| Compound | Case | Method | Remark | Mg 2p core-electron binding energy shift ΔCEBE referenced to defect-free bulk (initial-state model, mean of 2 atoms at a distance of 2.6 Å from the defect centre) [eV] | Initial-state shift in Mg 2p core-electron binding energy (ΔCEBE) from its perfect-crystal value, for a single atom 2.7 Å from the defect center [eV] | Mg 2p core-electron binding energy shift ΔCEBE referenced to defect-free bulk (initial-state model, mean of 2 atoms at a distance of 2.8 Å from the defect centre) [eV] | Initial-state Mg 2p core-level binding energy shift relative to the pristine crystal, averaged over 2 atoms at 3.6 Å from the defect center (lower value of 2 inequivalent site types at that distance) [eV] | Initial-state ΔEB(Mg 2p) w.r.t. perfect crystal (one atom at r = 3.6 Å from defect center, higher-valued of 2 site types at this r) [eV] | Initial-state shift in Mg 2p core-electron binding energy (ΔCEBE) from its perfect-crystal value, for a single atom 4.9 Å from the defect center [eV] |
|---|---|---|---|---|---|---|---|---|---|
| MgO (magnesium oxide) | Na dopant on a Mg site complexed with H in an interstitial position (Na_Mg–H_i), defect charge of 0 | DFT-r2SCAN | such values missed their lab check, which had only other elements; the frozen core may make Mg's shifts 10 to 20% too large | 0.33 | -0.06 | 0.21 | -0.03 | 0.27 | -0.32 |